formula  symmetry  system  functional  remark  result
copper thallium fluoride CuTlF$_4$  R$\bar{3}$m  -  DFT-r2SCAN  doubtful: it includes the strain energy of another functional's geometry  formation enthalpy -1.72 eV per atom
ruthenium niobium nitride RuNbN$_2$  P4/mmm  on the lattice of TaNbN2  revTPSS  -  average DOS within approximately ±0.2 eV of the Fermi level 0.528 states/eV per atom; avg. Fermi velocity v$_F$ 4.058 10⁵ m/s